{"formula": "SrY2F8", "sg": "C2/m", "xc": "r²SCAN", "pressure derivative of the band gap [meV/GPa]": 26.6, "theoretical volumetric deformation potential of the energy gap [eV]": -2.36, "theoretical volume deformation potential of the minimum direct band gap [eV]": -1.84, "bulk modulus [GPa]": 89.0}
{"formula": "MoLaBO6", "sg": "P2_1/c", "xc": "r²SCAN", "pressure derivative of the band gap [meV/GPa]": -21.4, "theoretical volumetric deformation potential of the energy gap [eV]": 2.17, "theoretical volume deformation potential of the minimum direct band gap [eV]": 1.95, "bulk modulus [GPa]": 101}
{"formula": "C5H9NS2", "sg": "P-1", "xc": "r2SCAN+rVV10", "pressure derivative of the band gap [meV/GPa]": -125, "theoretical volumetric deformation potential of the energy gap [eV]": 1.35, "theoretical volume deformation potential of the minimum direct band gap [eV]": 0.82, "bulk modulus [GPa]": 10.8}
{"formula": "MgB7", "sg": "Imma", "xc": "r²SCAN", "pressure derivative of the band gap [meV/GPa]": -8.0, "theoretical volumetric deformation potential of the energy gap [eV]": 1.50, "theoretical volume deformation potential of the minimum direct band gap [eV]": -0.94, "bulk modulus [GPa]": 188}